* hydroxylated α-cristobalite SiO2(101) (single silanols, 4.9 OH/nm²), band of the Mo-O stretch of OH bonded to Mo (mixed with the motion of the slab's own bonds; one mode per cell) at the reacting site after the step O-MoCl3(OH)* + H2O → O-MoCl2(OH)2* + HCl (earlier: MoCl5 binds at O-H and loses Cl as HCl, then H2O replaces the grafted group's Cl with OH, releasing HCl), 1.6 nm² supercell: rev-vdW-DF2 (remark: such values missed their lab check in r2SCAN+rVV10; the product may have lower forms; less sure, as it couples to atoms that were held) harmonic frequency ω 661 cm-1